Compound; Symmetry; System; Theory; Remark; Result
SiO2; Ia-3d; under biaxial strain of +0.75% in the (111) plane; BKS (force field); -; "strain energy E_s 0.803 meV/atom; avg. in-plane stress (+ = tension) 1.005 GPa"
Ba3SrGe2O8; Amm2; shear strain of +4.5% between the [100] and [010] directions; PET-OMat-S (machine-learned potential); -; "strain energy E_s 4.499 meV/atom; shearing stress (τ) 2.166 GPa"
B5PAs3Sb; R3m; under biaxial strain of +3% in the (10-10) plane; DFT (PBEsol); -; "strain energy E_s 25.08 meV/atom; avg. in-plane stress (+ = tension) 9.055 GPa"
NbPd2; Immm; +3% uniaxial strain along [100]; CHGNet 0.3.0 (machine-learned potential); -; "strain energy E_s 2.050 meV/atom; σ (uniaxial, tension positive) 0.884 GPa"
C4H5NO4S; P-1; under biaxial strain of +3% in the (001) plane; r2SCAN+D3(BJ); -; "strain energy E_s 1.096 meV/atom; avg. in-plane stress (+ = tension) 0.515 GPa"
V2WO8; Cmm2; +1% biaxial strain in the (001) plane; MACE-MPA-0 (machine-learned potential); -; "strain energy E_s 2.959 meV/atom; avg. in-plane stress (+ = tension) 3.553 GPa"
Ga6PAs5; Cm; under biaxial strain of -3% in the (010) plane; DFT (PBEsol); -; "strain energy E_s 20.71 meV/atom; avg. in-plane stress (+ = tension) -4.977 GPa"
Ti2GaC MAX phase; P63/mmc; +2.4% uniaxial strain along [0001], other dimensions held; PET-OMAD-S (machine-learned potential); -; "strain energy E_s 5.741 meV/atom; σ (uniaxial, tension positive) 5.653 GPa"
stannite Cu2HgSnSe4; -; +2.4% (001) biaxial strain, out-of-plane dimension fixed; r2SCAN meta-GGA; -; "strain energy E_s 10.31 meV/atom; avg. in-plane stress (+ = tension) 2.760 GPa"
Pd6Se; R-3m; uniaxial strain ε = +1% along [1-100]; DFT (PBEsol); -; "strain energy E_s -0.070 meV/atom; σ (uniaxial, tension positive) -0.138 GPa"
alpha-GeSe; Pnma; under biaxial strain of +1.5% in the (001) plane; r2SCAN+rVV10; -; "strain energy E_s 1.688 meV/atom; avg. in-plane stress (+ = tension) 0.755 GPa"
BaAg2SnSe3Te; P1; under biaxial strain of -1% in the (001) plane; DFT-LDA; -; "strain energy E_s 0.999 meV/atom; avg. in-plane stress (+ = tension) -0.528 GPa"
TiNi2Pt; P4/mmm; +3% biaxial strain in the (001) plane; PET-MAD-S 1.6 (machine-learned potential); -; "strain energy E_s 21.08 meV/atom; avg. in-plane stress (+ = tension) 8.321 GPa"
TaNbN2; Imm2; under biaxial strain of +2.4% in the (001) plane; PET-MAD-S 1.6 (machine-learned potential); -; "strain energy E_s 23.78 meV/atom; avg. in-plane stress (+ = tension) 14.30 GPa"
Mn3Fe3Co2Ni2; P4mm; under biaxial strain of -0.75% in the (001) plane; SevenNet-l3i5 (machine-learned potential); -; "strain energy E_s 0.618 meV/atom; avg. in-plane stress (+ = tension) -1.225 GPa"
ZrTiO4; P21; +2.25% shear strain between [010] and [001]; rigid-ion Morse (force field); doubtful; "strain energy E_s 2.107 meV/atom; shearing stress (τ) 2.799 GPa"